{"compound": "platinum diffusion along the CSL heterointerface of Ru(0001) and Ti-terminated TiN(111)", "system": "matched at 16:13 surface cells, rotated by 13.9°, TiN strained by 0.3% and 0.3%", "method": "RPBE", "remark": "the same calculation in r2SCAN missed its lab check; an idealized interface", "E(substitutional Pt) − E(most stable Pt state there) [eV]": 0.00, "energy difference between the substitutional Pt–vacancy pair on Ru sites and the most stable state of Pt there [eV]": 1.48}